Simulation summary

At the HSE06-D3(BJ)//r²SCAN+rVV10 with a ωB97M-V cluster correction level, the etch step (*Si)3SiCl + HF(g) → (*Si)3SiF + HCl(g) (HF replacing Cl) on (111) surface of silicon with every outermost atom terminated by a single chlorine atom (1.15 nm² slab model) (remark: not checked against measurements) shows an adsorption energy E_ads before reaction (negative = exothermic) of -0.13 eV, a relative energy of the separated products (separated reactants = 0) of -0.12 eV, an energy change on forming the adsorbed products from the separated reactants of -0.32 eV and an energy required to desorb the volatile reaction product of 0.20 eV.

According to r²SCAN+rVV10, the reaction Hf-O-H* + Zr(NMe2)4 → Hf-O-Zr(NMe2)3* + HNMe2 (next cycle's ligand exchange; following O-H* + HfCl4 → O-HfCl3* + HCl and then O-HfCl3* + H2O → O-HfCl2(OH)* + HCl and then O-HfCl2(OH)* + H2O → O-HfCl(OH)2* + HCl and then O-HfCl(OH)2* + H2O → O-Hf(OH)3* + HCl; the grafted Hf is bonded to one O and one OH of the surface) on low-cristobalite SiO₂(101) with 4.9 single silanol groups per square nanometre (lateral cell area of 1.63 nm²) (remark: not checked against measurements) has an E_ads before reaction (negative = bound) of -2.20 eV, a reaction energy after desorption of the gaseous product, relative to the separated reactants of -1.62 eV, a ΔE_rxn from the separated reactants to the separated products, at the most favourable site found of -1.76 eV, a pre-desorption reaction energy, from separated reactants to adsorbed products of -3.00 eV and an energy cost of desorbing the gaseous product from the surface of 1.38 eV.